DFT results

With r2SCAN ΔSCF on r2SCAN+rVV10 geometries, we obtain for a C atom (bonded to 3 H and Ga; one of 3 alike) of intact adsorbed GaMe3 on (OH + H)/AlN(10-10) (one Al-OH bond per top Al, one N-H bond per top N) (θ = 1.08 nm⁻²) (remark: not checked against measurements; the surface is metastable, as it has a lower form) a C 1s core-electron binding energy shift (ΔCEBE) from C attached to 3 H and one Ga in gaseous Me3Ga of -1.66 eV, a ΔE_IS(C 1s) vs. C bonded to 3 H and Ga in gaseous GaMe3 of -0.62 eV and a screening (final-state) component of the C 1s XPS shift relative to C bonded to 3 H and Ga in free Ga(CH3)3 molecules of -1.04 eV.